First-principles data

| Crystal | Symmetry | System | Theory | Result |
|---|---|---|---|---|
| Hf2ZrS4Se2 | - | 2D slab, +1.6% uniaxial strain along the shortest lattice vector | r²SCAN | ionization potential (IP) 6.5 eV |
| Tl2ClBr | P4/mmm | - | HSEsol | calculated direct band gap 2.521 eV |